Computed values

r²SCAN+rVV10 gives V_Ge⁰ (site 4 of 8) in Ge2 Ni1 Pt1 Ti2 (Pm) (48-atom cell, from the pure elements) a formation energy E_f of 4.20 eV.
DFT-PBEsol predicts that the (10-10) surface of Pt3B2 (R-3c) (6.8 Å film) has a calculated band gap of 0.00 eV.